Computed values

compound; space group; case; functional; DOS within ~0.2 eV of EF [states/eV per atom]
Sc6IrAg5; No. 65; (010) surface, 21.4 Å film; optB86b-vdW; 0.863